Simulation summary

TaSbO5 (space group Cc), no spin by r2SCAN+rVV10 → heat of formation -2.33 eV per atom
Sn2CoSi2 (space group P1), no spin by DFT (r2SCAN) → heat of formation -0.16 eV per atom
hexagonal RhB by DFT (r2SCAN) → heat of formation -0.43 eV per atom
NiPa (space group I213) by DFT (r2SCAN) → atomic volume 17.3 A^3/atom